Computed values

According to PET-OMat-S (machine-learned potential), In3Al3N4As2 (space group P3m1) (remark: doubtful: it includes the strain energy of another functional's geometry) has a formation energy of -0.46 eV per atom.
At the PET-OMat-S (machine-learned potential) level, intermetallic InAgCu2 (space group P-3m1, #164) shows a formation energy of 0.20 eV per atom.